Relaxed structures from a DFT study of interstitial Ag at the Te core of the 30° Shockley partial in CdTe (F-43m)

They can include metastable forms and reference structures, such as a clean host or a free molecule. Learned potentials proposed many of the starting structures, and made any amorphous part.

The defect in the dipole's cell (AgCd288Te288, charge +1), relaxed in r2SCAN:
577
Lattice="24.8616 -22.7179 1.0841 23.4425 22.7179 -1.3517 0 0 18.5481" pbc="T T T"
Cd 33.178 11.867 -0.66
Cd 17.092 11.763 -0.557
Te 17.125 14.623 -0.552
Te 27.884 7.087 -0.455
Cd 22.486 7.999 -0.452
Cd 30.54 8.06 -0.527
Te 22.475 10.842 -0.49
Te 30.518 10.887 -0.548
Cd 25.152 11.798 -0.488
Te 25.173 14.638 -0.461
Cd 19.818 15.553 -0.472
Cd 27.849 15.607 -0.5
Cd 27.955 4.256 -0.361
Te 19.882 18.404 -0.388
Te 27.899 18.443 -0.413
Cd 22.576 19.369 -0.368
Te 30.88 -0.506 -0.132
Cd 17.532 0.446 -0.084
Cd 25.523 0.468 -0.137
Cd 33.49 0.518 -0.131
Cd 23.033 -3.317 0.07
Cd 31.107 -3.345 0.107
Te 20.37 -4.26 0.15
Te 36.624 -4.206 0.202
Cd 36.602 -7.091 0.318
Te 17.778 -8.049 0.369
Cd 15.072 -3.356 0.37
Cd 12.42 -7.114 0.624
Cd 39.333 -3.384 0.608
Te 9.736 -8.032 0.741
Te 12.415 -4.295 0.731
Cd 7.133 -3.293 0.866
Te 39.592 -0.506 0.912
Te 47.589 -0.504 0.857
Cd 44.942 0.463 0.919
Te 7.234 -0.454 1.004
Cd 12.591 0.498 1.001
Cd 4.587 0.503 1.095
Te 4.857 3.334 1.32
Cd 7.563 4.272 1.34
Cd 39.952 4.374 1.326
Te 7.643 7.118 1.432
Te 39.929 7.176 1.412
Te 13.012 3.283 1.463
Cd 10.346 8.018 1.542
Cd 37.235 0.759 1.576
Te 37.251 3.514 1.639
Cd 34.536 8.128 1.63
Te 34.532 10.939 1.649
Cd 13.069 11.794 1.633
Cd 15.756 4.117 1.749
Te 15.738 6.992 1.718
Te 31.898 7.116 1.787
Cd 18.418 7.955 1.814
Te 18.434 10.814 1.768
Te 26.502 10.862 1.829
Cd 21.116 11.763 1.827
Cd 29.171 11.83 1.775
Te 21.152 14.613 1.847
Te 29.183 14.661 1.81
Te 21.259 3.287 1.927
Cd 31.934 4.295 1.869
Te 23.852 7.072 1.872
Cd 26.522 8.026 1.86
Cd 23.834 15.573 1.862
Te 23.895 18.416 1.945
Cd 26.578 19.394 1.915
Te 29.309 3.294 1.964
Cd 23.928 4.234 1.965
Te 26.88 -0.492 2.188
Te 34.87 -0.501 2.2
Cd 21.515 0.46 2.18
Cd 29.527 0.47 2.171
Ag 14.966 -0.699 2.296
Te 18.861 -0.494 2.26
Cd 24.396 -18.448 2.443
Te 24.391 -4.261 2.392
Te 32.498 -4.261 2.44
Cd 27.059 -3.326 2.375
Te 21.713 -19.428 2.518
Te 24.471 -15.612 2.531
Cd 27.155 -14.657 2.497
Te 27.178 -11.816 2.525
Cd 29.862 -10.881 2.534
Te 29.854 -8.033 2.494
Cd 24.463 -7.096 2.49
Cd 32.539 -7.122 2.546
Cd 35.188 -3.37 2.485
Cd 19.025 -3.329 2.473
Cd 19.177 -14.63 2.627
Te 35.238 -11.84 2.61
Cd 21.829 -10.864 2.575
Te 21.791 -8.036 2.557
Te 19.153 -11.813 2.677
Te 37.947 -8.051 2.651
Cd 16.436 -7.128 2.699
Te 16.385 -4.309 2.698
Cd 40.645 -7.157 2.848
Cd 13.775 -10.864 2.857
Te 13.76 -8.049 2.928
Te 40.7 -4.29 2.925
Cd 43.415 -3.372 3.016
Cd 8.412 -7.08 3.073
Cd 11.137 -3.294 3.082
Te 8.453 -4.254 3.165
Te 43.593 -0.523 3.227
Cd 40.984 0.511 3.237
Te 11.229 -0.465 3.293
Cd 8.586 0.499 3.319
Te 3.263 -0.481 3.402
Cd 0.613 0.477 3.453
Te 41.182 3.314 3.628
Te 8.914 3.324 3.652
Cd 38.589 8.111 3.745
Cd 11.652 4.189 3.804
Te 11.689 7.051 3.86
Te 35.901 7.212 3.939
Cd 35.855 4.417 3.971
Cd 14.391 7.95 4.031
Te 14.405 10.821 3.962
Cd 33.175 11.858 3.978
Te 17.189 3.249 4.117
Te 19.804 7.055 4.143
Cd 30.538 8.056 4.108
Te 22.473 10.84 4.147
Te 30.515 10.882 4.088
Cd 17.089 11.758 4.082
Cd 25.15 11.796 4.149
Te 17.123 14.619 4.085
Cd 27.847 15.604 4.137
Te 33.285 3.321 4.195
Cd 19.866 4.211 4.228
Te 27.882 7.085 4.179
Cd 22.483 7.997 4.186
Te 25.171 14.635 4.176
Cd 19.816 15.551 4.166
Te 19.88 18.402 4.249
Te 27.897 18.438 4.22
Te 25.301 3.295 4.294
Cd 27.954 4.255 4.275
Cd 22.575 19.366 4.27
Te 22.88 -0.487 4.504
Te 30.878 -0.505 4.505
Cd 25.53 0.469 4.493
Cd 33.489 0.517 4.507
Cd 17.601 0.473 4.632
Cd 28.398 -18.441 4.732
Te 28.427 -4.262 4.704
Cd 23.038 -3.317 4.707
Cd 31.103 -3.343 4.742
Te 25.706 -19.408 4.756
Cd 20.427 -18.443 4.844
Te 28.485 -15.599 4.813
Cd 31.179 -14.664 4.842
Cd 25.834 -10.875 4.842
Te 25.812 -8.036 4.811
Cd 28.488 -7.105 4.805
Te 20.381 -4.27 4.789
Te 36.622 -4.21 4.839
Te 20.472 -15.616 4.938
Cd 23.151 -14.654 4.854
Te 23.156 -11.82 4.891
Te 31.211 -11.814 4.856
Cd 33.908 -10.905 4.935
Te 33.915 -8.039 4.873
Cd 20.443 -7.098 4.88
Te 15.036 -0.65 4.935
Cd 17.81 -10.885 5.005
Te 17.784 -8.068 5.01
Cd 36.6 -7.095 4.954
Cd 15.087 -3.449 5.11
Te 15.123 -11.794 5.164
Cd 39.332 -3.387 5.245
Cd 12.411 -7.12 5.267
Te 9.73 -8.043 5.382
Te 12.403 -4.31 5.38
Cd 7.134 -3.302 5.5
Te 39.592 -0.508 5.548
Te 47.584 -0.506 5.497
Te 7.238 -0.468 5.619
Cd 44.939 0.462 5.557
Cd 4.601 0.503 5.722
Cd 12.497 0.39 5.763
Te 4.874 3.332 5.958
Cd 7.594 4.254 5.993
Cd 39.952 4.373 5.963
Te 13.029 3.214 6.107
Te 7.655 7.104 6.072
Te 39.928 7.175 6.05
Cd 37.236 0.759 6.211
Cd 10.375 7.964 6.21
Te 37.25 3.513 6.276
Cd 34.534 8.125 6.268
Te 34.529 10.935 6.287
Cd 13.063 11.789 6.268
Cd 15.757 4.087 6.421
Te 15.737 6.974 6.357
Te 31.896 7.115 6.424
Te 18.433 10.81 6.405
Cd 29.171 11.827 6.413
Te 29.179 14.656 6.448
Cd 31.934 4.294 6.506
Te 23.858 7.078 6.508
Cd 18.41 7.95 6.454
Cd 26.527 8.028 6.497
Te 26.502 10.862 6.466
Cd 21.115 11.761 6.464
Te 21.152 14.611 6.483
Cd 23.834 15.573 6.498
Cd 26.583 19.394 6.55
Te 21.269 3.295 6.563
Te 29.307 3.295 6.601
Cd 23.934 4.242 6.601
Te 23.898 18.416 6.581
Te 26.877 -0.489 6.826
Te 34.871 -0.502 6.837
Cd 21.575 0.474 6.831
Cd 29.524 0.47 6.809
Te 18.949 -0.496 6.931
Te 24.392 -4.259 7.032
Cd 27.059 -3.322 7.013
Cd 24.393 -18.448 7.08
Cd 27.151 -14.656 7.132
Te 29.852 -8.031 7.128
Cd 24.461 -7.093 7.128
Te 32.497 -4.259 7.074
Cd 35.188 -3.371 7.121
Cd 19.03 -3.323 7.106
Te 21.711 -19.429 7.154
Te 24.468 -15.613 7.166
Te 27.175 -11.815 7.159
Cd 21.826 -10.863 7.215
Cd 29.858 -10.879 7.168
Te 21.79 -8.035 7.199
Cd 32.537 -7.119 7.177
Cd 19.177 -14.631 7.267
Te 35.245 -11.881 7.255
Te 19.152 -11.814 7.32
Te 37.945 -8.056 7.287
Cd 16.448 -7.174 7.355
Te 16.432 -4.373 7.393
Cd 13.77 -10.864 7.497
Cd 40.643 -7.16 7.484
Te 13.758 -8.053 7.571
Te 40.698 -4.293 7.561
Cd 8.406 -7.084 7.713
Cd 43.413 -3.373 7.653
Cd 11.093 -3.213 7.687
Te 8.438 -4.265 7.803
Te 43.591 -0.524 7.866
Cd 8.653 0.429 7.919
Cd 40.982 0.51 7.874
Te 3.27 -0.48 8.031
Te 11.258 -0.468 8.085
Cd 0.62 0.476 8.088
Te 8.928 3.283 8.299
Te 41.181 3.313 8.266
Cd 38.589 8.111 8.383
Cd 11.696 4.038 8.477
Te 11.708 6.951 8.518
Cd 35.855 4.417 8.608
Te 35.901 7.212 8.578
Te 14.401 10.817 8.595
Cd 33.178 11.867 8.615
Cd 14.377 7.945 8.656
Cd 30.541 8.06 8.746
Te 30.519 10.886 8.726
Cd 17.086 11.756 8.715
Te 17.122 14.617 8.721
Te 17.199 3.218 8.765
Te 33.285 3.322 8.832
Te 19.811 7.052 8.776
Te 27.885 7.089 8.818
Cd 22.487 7.998 8.822
Te 22.477 10.842 8.784
Cd 25.153 11.798 8.786
Te 25.174 14.637 8.813
Cd 19.815 15.551 8.801
Cd 27.849 15.608 8.772
Te 25.305 3.299 8.931
Cd 19.853 4.202 8.859
Cd 27.957 4.259 8.912
Te 19.881 18.402 8.885
Te 27.9 18.443 8.859
Cd 22.576 19.367 8.905
Te 14.881 -0.587 9.002
Te 30.879 -0.504 9.142
Cd 25.546 0.474 9.143
Cd 33.489 0.518 9.143
Te 22.901 -0.484 9.165
Cd 17.462 0.365 9.22
Te 28.428 -4.261 9.34
Te 25.707 -19.409 9.39
Cd 28.399 -18.443 9.36
Te 28.482 -15.6 9.446
Te 25.813 -8.035 9.447
Cd 28.489 -7.104 9.44
Te 20.387 -4.264 9.435
Cd 23.042 -3.316 9.351
Cd 31.105 -3.342 9.379
Cd 20.426 -18.445 9.481
Cd 23.151 -14.655 9.491
Cd 31.174 -14.661 9.464
Te 23.157 -11.822 9.528
Te 31.209 -11.81 9.486
Cd 25.834 -10.874 9.478
Te 33.914 -8.032 9.503
Cd 20.445 -7.089 9.523
Te 36.622 -4.209 9.475
Te 20.472 -15.619 9.576
Cd 33.905 -10.896 9.552
Cd 36.6 -7.095 9.59
Cd 17.814 -10.893 9.656
Te 17.794 -8.079 9.674
Cd 15.06 -3.269 9.682
Te 15.124 -11.795 9.802
Cd 12.417 -7.078 9.9
Cd 39.332 -3.387 9.881
Te 9.741 -8.035 10.017
Te 12.403 -4.277 9.987
Cd 7.135 -3.287 10.132
Te 47.587 -0.506 10.132
Te 7.241 -0.452 10.247
Te 39.593 -0.508 10.186
Cd 44.941 0.461 10.193
Cd 4.601 0.502 10.356
Te 4.868 3.334 10.591
Cd 7.582 4.267 10.59
Cd 39.952 4.372 10.601
Te 7.649 7.116 10.697
Te 39.929 7.173 10.688
Cd 37.236 0.758 10.847
Te 13.117 3.178 10.845
Cd 10.362 7.995 10.786
Te 37.25 3.512 10.914
Cd 34.537 8.131 10.906
Te 34.534 10.941 10.924
Cd 13.067 11.792 10.902
Cd 15.774 4.175 11.023
Te 15.761 7.037 10.991
Te 18.443 10.833 11.041
Cd 29.173 11.832 11.049
Cd 31.936 4.298 11.143
Te 23.859 7.078 11.146
Te 31.899 7.118 11.062
Cd 18.442 7.977 11.084
Cd 26.527 8.03 11.134
Te 26.505 10.865 11.103
Cd 21.126 11.774 11.099
Te 21.156 14.622 11.12
Te 29.183 14.663 11.084
Cd 23.839 15.579 11.134
Te 21.266 3.298 11.198
Te 29.31 3.297 11.239
Cd 23.933 4.24 11.237
Te 23.899 18.42 11.218
Cd 26.582 19.399 11.184
Cd 13.603 0.315 11.269
Cd 29.534 0.474 11.45
Te 18.889 -0.493 11.536
Te 26.89 -0.489 11.471
Te 34.87 -0.501 11.474
Cd 21.524 0.474 11.453
Cd 24.394 -18.448 11.714
Te 24.4 -4.261 11.672
Te 32.497 -4.258 11.711
Cd 19.027 -3.316 11.747
Cd 27.066 -3.323 11.653
Te 21.712 -19.429 11.791
Te 24.469 -15.613 11.803
Cd 27.152 -14.656 11.766
Te 27.176 -11.814 11.795
Cd 29.859 -10.878 11.8
Te 21.798 -8.038 11.835
Te 29.852 -8.03 11.764
Cd 24.467 -7.095 11.767
Cd 32.537 -7.117 11.811
Cd 35.188 -3.369 11.757
Cd 19.18 -14.639 11.907
Te 35.242 -11.857 11.875
Cd 21.831 -10.865 11.853
Te 37.947 -8.052 11.923
Te 19.16 -11.823 11.964
Cd 16.43 -7.112 11.976
Te 16.392 -4.3 11.959
Cd 13.774 -10.855 12.131
Cd 40.645 -7.158 12.121
Te 13.758 -8.041 12.2
Te 40.7 -4.291 12.198
Cd 8.411 -7.077 12.34
Cd 43.415 -3.373 12.29
Cd 11.121 -3.276 12.327
Te 8.443 -4.253 12.437
Te 43.594 -0.523 12.502
Cd 40.984 0.51 12.511
Cd 8.568 0.556 12.541
Te 11.183 -0.461 12.592
Te 3.269 -0.477 12.667
Cd 0.618 0.477 12.725
Te 41.183 3.313 12.903
Te 8.938 3.361 12.919
Cd 38.59 8.114 13.018
Cd 11.699 4.212 13.06
Te 11.694 7.071 13.13
Cd 35.856 4.419 13.246
Te 35.902 7.215 13.215
Te 14.408 10.837 13.236
Cd 14.395 7.968 13.299
Cd 33.181 11.872 13.251
Te 17.214 3.285 13.389
Te 19.818 7.071 13.417
Cd 30.542 8.063 13.383
Te 22.481 10.851 13.421
Te 30.521 10.889 13.363
Cd 17.094 11.766 13.355
Cd 25.158 11.804 13.423
Te 17.127 14.626 13.359
Te 25.177 14.643 13.45
Cd 19.82 15.555 13.44
Cd 27.853 15.614 13.408
Te 33.286 3.323 13.47
Cd 19.887 4.228 13.503
Cd 27.956 4.259 13.549
Te 27.886 7.09 13.455
Cd 22.496 8.009 13.461
Te 19.883 18.406 13.524
Te 27.903 18.45 13.495
Cd 22.578 19.369 13.544
Te 25.304 3.299 13.568
Te 14.927 -0.506 13.79
Te 22.883 -0.484 13.78
Te 30.882 -0.503 13.784
Cd 17.548 0.485 13.842
Cd 25.532 0.472 13.772
Cd 33.492 0.519 13.783
Te 25.704 -19.408 14.026
Cd 28.395 -18.439 13.992
Te 28.431 -4.261 13.981
Cd 23.041 -3.314 13.982
Cd 31.107 -3.342 14.017
Cd 20.428 -18.446 14.119
Te 28.483 -15.597 14.082
Cd 23.154 -14.655 14.129
Cd 31.174 -14.656 14.095
Te 31.209 -11.807 14.121
Cd 25.838 -10.876 14.117
Te 25.817 -8.037 14.088
Te 33.914 -8.028 14.138
Cd 28.493 -7.105 14.08
Te 20.385 -4.269 14.063
Te 36.623 -4.207 14.111
Te 20.475 -15.62 14.217
Te 23.16 -11.822 14.167
Cd 33.903 -10.892 14.182
Cd 20.448 -7.096 14.154
Cd 36.602 -7.092 14.225
Cd 17.81 -10.877 14.283
Te 17.786 -8.059 14.283
Cd 15.042 -3.285 14.259
Te 15.125 -11.791 14.436
Cd 12.422 -7.093 14.532
Cd 39.333 -3.386 14.518
Te 12.406 -4.276 14.639
Te 9.741 -8.027 14.652
Cd 7.136 -3.279 14.759
Te 39.594 -0.507 14.823
Te 47.59 -0.504 14.771
Cd 44.942 0.461 14.831
Te 7.253 -0.439 14.875
Cd 12.525 0.421 15.006
Cd 4.601 0.503 14.989
Te 4.862 3.335 15.225
Cd 7.567 4.28 15.226
Cd 39.954 4.375 15.237
Te 7.643 7.127 15.336
Te 39.93 7.177 15.323
Te 13.011 3.241 15.41
Cd 10.347 8.026 15.436
Cd 37.238 0.761 15.484
Cd 34.536 8.131 15.542
Cd 13.067 11.802 15.542
Te 37.252 3.515 15.551
Te 15.736 6.988 15.631
Te 34.533 10.942 15.56
Cd 15.743 4.105 15.661
Te 31.898 7.118 15.699
Cd 18.414 7.956 15.723
Te 18.435 10.816 15.679
Te 26.505 10.865 15.741
Cd 21.118 11.765 15.738
Cd 29.174 11.831 15.686
Te 29.18 14.662 15.721
Te 21.272 3.296 15.841
Cd 31.934 4.297 15.78
Te 23.86 7.078 15.785
Cd 26.529 8.03 15.772
Te 21.155 14.615 15.758
Cd 23.837 15.576 15.772
Cd 26.584 19.399 15.824
Te 29.308 3.296 15.876
Cd 23.938 4.241 15.876
Te 23.9 18.419 15.856
Te 26.876 -0.49 16.105
Te 34.874 -0.5 16.112
Cd 21.54 0.471 16.083
Cd 29.523 0.471 16.086
Te 18.899 -0.493 16.153
Te 24.393 -4.26 16.308
Te 32.5 -4.258 16.349
Cd 27.061 -3.323 16.289
Te 21.713 -19.43 16.429
Cd 24.395 -18.448 16.352
Te 24.471 -15.613 16.441
Cd 27.155 -14.656 16.404
Te 27.179 -11.815 16.434
Cd 29.863 -10.88 16.44
Te 29.856 -8.032 16.403
Cd 24.465 -7.095 16.403
Cd 32.54 -7.118 16.449
Cd 35.191 -3.369 16.395
Cd 19.023 -3.323 16.368
Cd 19.179 -14.627 16.542
Te 35.238 -11.832 16.516
Cd 21.83 -10.863 16.489
Te 21.794 -8.035 16.473
Te 19.154 -11.81 16.594
Te 37.947 -8.044 16.562
Cd 16.437 -7.116 16.597
Te 16.384 -4.301 16.56
Cd 13.774 -10.858 16.766
Te 13.762 -8.042 16.834
Cd 40.647 -7.154 16.759
Te 40.7 -4.288 16.836
Cd 43.415 -3.371 16.927
Cd 8.407 -7.081 16.978
Cd 11.109 -3.312 16.984
Te 8.428 -4.255 17.073
Te 43.593 -0.522 17.14
Cd 40.983 0.512 17.148
Cd 8.515 0.532 17.222
Te 3.278 -0.476 17.305
Te 11.135 -0.481 17.266
Cd 0.624 0.477 17.362
Te 41.183 3.314 17.54
Te 8.897 3.345 17.559
Cd 11.632 4.227 17.68
Cd 38.59 8.114 17.655
Te 11.682 7.08 17.766
Te 35.902 7.215 17.85
Cd 35.855 4.419 17.882
Cd 14.391 7.962 17.932
Te 14.405 10.831 17.871
Te 17.196 3.249 18.024
Te 33.285 3.322 18.105
Cd 19.871 4.214 18.137
Te 19.806 7.057 18.052
Te 14.938 -0.612 18.188
Te 25.302 3.295 18.208
Te 22.871 -0.486 18.423
Cd 28.396 -18.439 18.632
Te 28.43 -4.263 18.616
Te 25.706 -19.408 18.665
Te 28.482 -15.598 18.722
Cd 31.173 -14.656 18.743
Te 25.816 -8.037 18.723
Cd 28.493 -7.107 18.717
Cd 20.429 -18.444 18.755
Te 20.475 -15.617 18.85
Cd 23.155 -14.655 18.766
Te 23.16 -11.822 18.802
Te 31.21 -11.807 18.764
Cd 25.839 -10.876 18.754
Cd 33.901 -10.885 18.831
Te 33.914 -8.023 18.781
Cd 20.442 -7.09 18.791
Cd 17.808 -10.869 18.918
Te 15.125 -11.791 19.072
